{"compound": "melt-quenched amorphous Hf₀.₅₇Ta₀.₂₉Zr₀.₁₄O₂.₁₄₅", "method": "r2SCAN+rVV10", "remark": "a learned potential made the glass", "mass density (ρ) [g/cm3]": 8.267, "E-modulus [GPa]": 128.128, "⟨CN_cation⟩": 6.211, "average nearest-neighbor bond length [Å]": 2.073, "energy of formation ΔEf [eV per atom]": -3.482}